First-principles data

At the optB88-vdW on rev-vdW-DF2 geometries level, an ordered monolayer of the thiol C18H38S (R-SH → RS* + ½ H2, R = octadecyl) on clean platinum (111) surface (3.75 molecules per nm², 1 per cell) (remark: this kind of calculation missed its lab check; such changes were mostly too negative; noisy by about 0.05 eV) shows a work function difference (coated minus uncoated) of -2.07 eV.
According to PBE0-D3(BJ), gaseous Cu(dmamp) (dmamp: 1-dimethylamino-2-methyl-2-propoxo) has a dipole moment of 5.13 D, a HOMO energy level of -5.18 eV, a calculated HOMO/LUMO gap, ΔE<sub>H</sub>-L of 3.79 eV, an E<sub>ZPE</sub> of 523.2 kJ mol⁻¹, a S°_298 of 429 J/(mol K) and a harmonic wavenumber of the strongest infrared band of 2997 cm⁻¹.
According to CCSD(T)//ωB97X-D3(BJ), gaseous HfEt (name: ethylhafnium) (remark: not checked against measurements) has an IP_vert of 6.37 eV and an IE_ad (rearranged cation structure) of 6.38 eV.
At the r2SCAN+rVV10 level, CF2 adsorbed on α-cristobalite SiO2(101) with 2.4 OSiMe3 and 2.4 OH per nm² (coverage 0.61 per nm², intact) (remark: one of several forms of this termination; at best metastable, as a reacted form is lower in r2SCAN+rVV10) shows an energy cost of deforming the surface to its adsorbed geometry of 0.10 eV, a deformation energy of the adsorbate of 0.01 eV, an interaction term of the adsorption energy, with adsorbate and surface in their deformed geometries of -0.53 eV, a nonlocal dispersion contribution to the adsorption energy of -0.19 eV, a change in zero-point vibrational energy on adsorption of 0.04 eV and a maximum harmonic frequency of the adsorbate of 1253 cm⁻¹.
According to scalar-relativistic PBE0, the helium–hafnium neutral-atom pair in isolation (lowest electronic state found, relative to the separate atoms) (remark: not checked against measurements; lacks spin-orbit coupling, which matters here) has a potential energy of interaction with the atoms 1.2 Å apart of 8.992 eV, a potential energy of interaction with the atoms 1.3 Å apart of 5.737 eV, a potential energy of interaction with the atoms 1.4 Å apart of 3.656 eV, a potential energy of interaction with the atoms 1.5 Å apart of 2.350 eV, a potential energy of interaction with the atoms 1.6 Å apart of 1.545 eV and a potential energy of interaction with the atoms 1.8 Å apart of 0.764 eV.
At the transition-state theory on optB88-vdW//r2SCAN+rVV10 level, the reaction Hf(NMe2)4 → Hf(NMe2)3* + NMe2* (Hf(NMe2)4 = tetrakis(dimethylamido)hafnium) on amorphous HfO2 with 6.7 OH per nm² (1.19 nm² cell, gas at 10 Pa) (remark: r2SCAN+rVV10 missed its lab check on sticking probabilities; crowded by its periodic images; includes a rearrangement of the surface; one patch of a glass that a learned potential made; the product can fall back, so it assumes a further step that takes 1 s; with estimated vibrations) shows a log₁₀ of the net reaction rate per surface site (s⁻¹) at 150 °C, side reactions ignored of -12.7, a log₁₀ of the net reaction rate per surface site (s⁻¹) at 250 °C, side reactions ignored of -11.3, a log₁₀ of the net reaction rate per surface site (s⁻¹) at 350 °C, side reactions ignored of -12.7 and a log₁₀ of the net reaction rate per surface site (s⁻¹) at 450 °C, side reactions ignored of -13.8.
According to RPBE, trivalent Si center back-bonded to two Si atoms and one O atom near the interface of Si(001)/SiO<sub>2</sub>/HfO<sub>2</sub> (0.6 Å into the Si from interface 1, the upper (001) face of Si against SiO2, total charge 0, reaction: Si-H + HCl → Si-Cl + H2) (remark: one path at one site in one model; not checked against measurements) has a relative energy of the initial configuration (zero: neutral passivated defect alone + gaseous HCl) of -0.08 eV, an energy of the activated complex (ref. charge-neutral passivated site alone and free HCl) of 2.70 eV and a reaction energy for infinitely separated reactants and products of 0.02 eV.
At the harmonic transition-state theory on optB88-vdW//rev-vdW-DF2 level, the reaction CH3CH2CH2CH3* → CH3CH2CH2CH2* + H* on Si-terminated tetragonal WSi2(112) (remark: the same calculation in rev-vdW-DF2 missed its lab check on barriers) shows a log₁₀ of the forward rate constant k<sub>f</sub> (s⁻¹) at 200 °C of -2.3, a log₁₀ of the forward rate constant k<sub>f</sub> (s⁻¹) at 300 °C of 0.1, a log₁₀ of the forward rate constant k<sub>f</sub> (s⁻¹) at 400 °C of 1.8, a log10 of the reverse rate constant in s⁻¹ at 300 °C, per site at unit coverages of -6.6 and a log₁₀ of the surface reaction probability per collision from the gas phase at 300 °C of -11.3.
According to HSE06-D3(BJ)//r2SCAN+rVV10, the reaction O-H* + Ru(cymene)(chd) → O-Ru(chd)(cymene·H)* (Ru(cymene)(chd) = (1,3-cyclohexadiene)(p-cymene)ruthenium) on amorphous Al2O3 with 7.2 OH per nm² (1.11 nm² cell) (remark: r2SCAN+rVV10 missed its lab check on barriers; a lower path may exist; an approximate top, which may be no true saddle; crowded by its periodic images; includes a surface proton's move; one patch of a glass that a learned potential made; the slab has a lower form) has a barrier height measured from the adsorbed state of 2.31 eV.
At the detailed balance with unit sticking on r2SCAN+rVV10//rev-vdW-DF2 level, IrO<sub>2</sub>* on Ir(111) (remark: the same calculation in rev-vdW-DF2 missed its lab check on binding energies) shows a log10 of the rate constant for desorption in s⁻¹ at 200 °C of -30.9, a log10 of the rate constant for desorption in s⁻¹ at 300 °C of -22.5 and a log10 of the rate constant for desorption in s⁻¹ at 400 °C of -16.6.
According to ωB97M-V/SMD//B3LYP-D4, the first intermediate in the aqueous cleavage of the Si-Si bond of SiF-Si across the dimer of a nine-atom cage cut from Si(100) and capped with H (a cluster model of silicon) by OH⁻ (3 further explicit waters, etchant at 1 mol/L, associative path; at this point: adduct) has a bond order (Wiberg) of the Si–Si linkage to the departing fragment of 0.88, an IAO-derived charge of the silicon center of 0.81 e, an IAO-derived partial atomic charge on the Si being displaced of -0.03 e and a WBI(Si–O, new bond) of 0.67.
According to PBEsol + Landauer transport, substitutional Cl on the Mo site at the (112)[1-10] symmetric tilt grain boundary of C11b MoSi<sub>2</sub> (2.44 solute atoms per nm²) (remark: the same calculation in r2SCAN missed its lab check on pure metals' clean boundaries; may not be converged; sensitive to the cell, as the crystal has few channels) has a change in specific resistance relative to the clean grain boundary of -1.3 fΩ m², a specific resistance (resistance × area) of 12.4 fΩ m², a R̄ of 64.2 % and a Landauer–Büttiker conductance per unit area of 0.05170 ×10¹⁵ S/m².
According to GGA-PBEsol, surface V_Si on RhSi(010) (MnP prototype, Rh/Si termination) (ideal cut) (remark: not checked against measurements) has an E<sub>form</sub>^eff (T = 300 °C, vs. bulk crystal at exact stoichiometry) of 0.83 eV.
According to HSE06 on r2SCAN+rVV10 geometries, lanthanum-doped tetragonal Hf<sub>0.5</sub>Zr<sub>0.5</sub>O<sub>2</sub> (space group P42/nmc) with La on 6.25% of its cation sites and compensating vacancies on 1.56% of its O sites (clamped to the polar phase's (001) plane at -2% biaxial strain, in its own lowest orientation, one quasi-random Hf15Zr15La2O63 cell) (remark: not checked against measurements) has a highest occupied level relative to that of the polar Pca2_1 film, aligned at the anions of -0.02 eV and a conduction band edge relative to that of the polar Pca21 film, with levels aligned at the anions of 0.31 eV.
At the r2SCAN + Boltzmann transport with electron-phonon scattering level, Zr2Cu (I4/mmm) (remark: this method missed its lab check on Hall coefficients for a constant mean free path; the lattice has imaginary phonons at 295 K in one or more functionals) shows an ordinary low-field Hall coefficient R<sub>H</sub> for B ∥ a at 295 K (negative for electrons) of 3.50 ×10⁻¹⁰ m³/C, a low-field ordinary R<sub>H</sub> (295 K, H ∥ c) of -0.125 ×10⁻¹⁰ m³/C, an orientation-averaged normal Hall coefficient at 295 K (low field, negative for n-type conduction) of 2.29 ×10⁻¹⁰ m³/C and a μ<sub>Hall</sub> (295 K, e-ph scattering only, from direction-averaged quantities) of 7.0 cm²/Vs.
At the r2SCAN+rVV10 level, polar orthorhombic (Pca21) ZrO2 with Sr on 3.12% of the cation sites and compensating vacancies on 1.56% of the O sites ((001) film at -2% biaxial strain, one quasi-random Zr31SrO63 cell) (remark: not checked against measurements) shows an ε<sub>r</sub>^S (static, mean) of 23.6, an out-of-plane static dielectric constant at fixed strain of 26.9, a tr(ε<sub>∞</sub>)/3 of 5.01, a clamped static relative permittivity along a (long axis) of 20.2, a strain-clamped static dielectric constant ε<sub>bb</sub> of 23.7 and a low-frequency dielectric constant along [001], the polar axis, at constant strain of 26.9.
At the transition-state theory on rev-vdW-DF2//r2SCAN+rVV10 level, the reaction B2H6 → B2H5* + H* (opening one of the surface's Si-Si bonds) on hydrogen-terminated silicon (110) surface with one H atom on each topmost Si (1.25 nm² cell, gas at 10 Pa) (remark: this method missed its lab check on sticking probabilities; with estimated vibrations) shows a log₁₀ of the net reaction rate per surface site (s⁻¹) at 150 °C, side reactions ignored of -27.2, a log₁₀ of the net reaction rate per surface site (s⁻¹) at 250 °C, side reactions ignored of -21.6, a log₁₀ of the net reaction rate per surface site (s⁻¹) at 350 °C, side reactions ignored of -17.9 and a log₁₀ of the net reaction rate per surface site (s⁻¹) at 450 °C, side reactions ignored of -15.4.
At the r2SCAN+rVV10 level, Hf(OiPr)4 adsorbed on TiN(111), with a full layer of O in the places of the next N (coverage 0.68 per nm², intact) (remark: an idealized termination; at best metastable, as a reacted form is lower in r2SCAN+rVV10; a bond of the surface opens) shows an energy cost of deforming the surface to its adsorbed geometry of 1.47 eV, a deformation energy of the adsorbate of 0.81 eV, an interaction term of the adsorption energy, with adsorbate and surface in their deformed geometries of -4.33 eV and a nonlocal dispersion contribution to the adsorption energy of -0.91 eV.
According to r2SCAN+rVV10, a perovskite BaTiO<sub>3</sub> supercell of 8 formula units with 1 Ba removed and 2 H added interstitially (lowest arrangement found, stress-free, space group P1) (remark: not checked against measurements) has an O contribution to the valence band maximum of 0.99, a Ti contribution to the conduction band minimum of 0.92 and an O contribution to the conduction band minimum of 0.07.
According to B3LYP-D4/C-PCM with 12 explicit outer waters, [NiF(OH)(H<sub>2</sub>O)<sub>4</sub>] dissolved in water (octahedral, triplet) has an average Ni–F bond length of 2.058 Å, an average Ni–OH bond length of 2.045 Å, a mean Ni–O(aqua) distance of 2.123 Å, a number of hydrogen bonds donated to outer-sphere water molecules of 8 and a hydrogen-bond number N<sub>HB</sub> (donor: outer waters, acceptor: solute) of 5.
According to r2SCAN+rVV10, tetragonal (P42/nmc) HfO<sub>2</sub> doped with 6.25 at.% Si (cation basis) (clamped to the polar phase's (001) plane at -3% biaxial strain, in its own lowest orientation, one quasi-random Hf30Si2O64 cell) (remark: the tetragonal cell is distorted, and is tetragonal only on average) has an effective coordination number (ECN) of Si of 4.0, an average bond length of Si of 1.658 Å, an effective coordination number (ECN) of Hf of 6.4, an average bond length of Hf of 2.106 Å, an effective coordination number (ECN) of O of 3.0 and an average bond length of O of 2.051 Å.
According to r2SCAN+rVV10, a single Mo adatom on monolayer WSe2 has a nearest-neighbor Se distance at the lowest-energy site of 2.84 Å, an adatom height at the lowest-energy site, relative to the outermost atom of the clean surface of 2.11 Å, an atoms-in-molecules (AIM) charge at the lowest-energy site of 0.34 e and an absolute Hirshfeld spin moment of the adatom at its most stable site of 5.02 μ_B.
At the r2SCAN+rVV10 level, the reaction Hf(NMe2)4 → C8H23HfN4* + H* (by C-H scission; Hf(NMe2)4 = tetrakis(dimethylamido)hafnium) at a full inhibitor layer of bis(dimethylamino)dimethylsilane (bound by SiMe2(NMe2)2 → SiC6H17N2* + ½ H2; 1.9 per nm²), less one molecule per cell, on bare Ru(0001) (1.57 nm² cell) (remark: not checked against measurements) shows an energy of the adsorbed products relative to the separated reactants of -1.76 eV.
At the RPBE//rev-vdW-DF2 level, the reaction TiBr4(g) + 7/2 [AlH(CH3)2]2(g) → TiAl2(s) + 4 Al(CH3)2Br(g) + AlH2(CH3)(g) + 5 CH4(g) (remark: this method missed its lab check, putting depositions too far uphill) shows a ΔE<sub>rxn</sub> (electronic) of -1.93 eV, a Gibbs free energy change at 200 °C for gaseous reactants and products each at 1 bar of -5.27 eV, a Gibbs free energy change at 300 °C for gaseous reactants and products each at 1 bar of -5.99 eV and a Gibbs free energy change at 400 °C for gaseous reactants and products each at 1 bar of -6.69 eV.
At the LAK with a full core hole on r2SCAN geometries level, an O atom (neighbours In at 2.06 Å (which has 4 O), Zn at 2.16 Å (5 O), In at 2.21 Å (6 O), In at 2.24 Å (6 O)) in am-InGaZnO<sub>4</sub> (defect-free, quenched sample 8, 1 eV broadening, energy scale calibrated to ZnO's measured peak) (remark: such values missed their lab check; a learned potential made the glass) shows an O K-edge XANES onset energy at σ = 0.25 Mb of 531.26 eV, an O K-edge absorption centroid position in the 528–548 eV window of 538.29 eV, an O K-edge NEXAFS peak position (1st of 2) of 533.4 eV and an absorption peak position E<sub>peak</sub> at the O K edge (peak 2 of 2) of 537.8 eV.
At the r²SCAN level, W migration by the vacancy mechanism in Cu (Fm-3m) (path: the lowest for long-range travel, on Cu's site, paired with a vacancy of Cu) (remark: a rival form or path lies close; the same calculation in PBEsol missed its lab check) shows a lowest eigenvalue of the saddle-point elastic dipole tensor relative to the orientation-averaged ground state (positive for lattice expansion) of -6.6 eV, an intermediate principal value of the saddle-point elastic dipole tensor relative to the orientation-averaged ground state (positive = expansive) of -1.6 eV and a largest principal value of the saddle-point elastic dipole tensor relative to the orientationally averaged ground-state dipole tensor (positive for lattice expansion) of 4.7 eV.
According to ωB97X-D3(BJ), gaseous Cr(OH)2⁺ (quartet, cation of: dihydroxochromium) has a ZPVE of 0.713 eV, a lowest vibrational frequency in the harmonic approximation of 126 cm⁻¹ and a highest harmonic frequency ω<sub>max</sub> of 3826 cm⁻¹.
At the B3LYP-D4/C-PCM level, the second transition state in the aqueous cleavage of the B-O bond of B(OH)F-OSi(OH)3 (a cluster model of borosilicate glass) by water (helped by H3PO4) (3 further explicit waters, etchant at 1 mol/L, associative path; at this point: H transfer) shows a length of the B–O bond to the leaving group of 1.462 Å and an imag. freq. (abs. value) of 272 cm⁻¹.
At the ωB97M-V//ωB97X-D3(BJ) level, the dissociative (e,2e) reaction of gas-phase ReO<sub>3</sub>H leading to neutral ReO<sub>2</sub>H and the O⁺ ion (remark: not checked against measurements; a ground state's spin is unsure) shows a 0 K thermochemical limit for the reaction of 20.27 eV.
At the ωB97M-V//ωB97X-D3(BJ) level, the gas-phase ion-pair formation e⁻ + ZnMe → Zn⁺ + CH3⁻ + e⁻ (remark: not checked against measurements) shows a 0 K thermochemical limit for the reaction of 10.02 eV.
At the r2SCAN+rVV10 level, wurtzite GaN co-doped with Mg (8.33% of cation sites) and Ti (8.33% of cation sites) (stress-free, one quasi-random Ga40Mg4Ti4N48 cell, uniform polarization reversal through the layered hexagonal structure) (remark: this method missed its lab check; real films switch at far lower fields) shows a forward-switching intrinsic E<sub>c</sub>, from the steepest gradient of the energy–polarization path of 33.2 MV/cm and an intrinsic coercive field from the maximum slope of the switching path, backward of 32.0 MV/cm.
According to ωB97M-V/SMD//B3LYP-D4, the second intermediate in the aqueous cleavage of the Si-Si bond of SiH(OSiH3)2-SiH3 (a cluster model of silicon's native oxide) by OH⁻ (3 further explicit waters, etchant at 1 mol/L, associative path; at this point: with the bond broken and a new group on the center) has an IAO-derived charge of the silicon center of 1.68 e and an IAO-derived partial atomic charge on the Si being displaced of -0.31 e.